According to r²SCAN, a C40 Si2V(0001) slab (6.4 Å thick film) has an electron work function of 4.1 eV. In the lab, Si2V (P6222) shows a work function of 3.2 eV (298 K). According to PBE, a 2D form of GeSb4Se2SnTe6 has an E_vac − E_VBM of 4.8 eV. According to PBE, ScInN2 [Pmmn] has a m_e* of 0.71 m_e. According to MACE-MPA-0 (machine-learned potential), MnFeNi2 [Pmmm] (remark: not the ground state) has a bulk modulus B of 153 GPa.